| compound | symmetry | case | method | minimum Au–N interatomic distance in charge state +1 [Å] | displacement of Au from the lattice site in charge state +1 [Å] | minimum Au–N interatomic distance in charge state 0 [Å] | displacement of Au from the lattice site in charge state 0 [Å] | minimum Au–N interatomic distance in charge state -1 [Å] | displacement of Au from the lattice site in charge state -1 [Å] |
|---|---|---|---|---|---|---|---|---|---|
| GaAl7N8 | Cm | Au on Ga's site, an ordered alloy | HSE06 | 2.10 | 0.01 | 2.11 | 0.12 | 2.16 | 0.14 |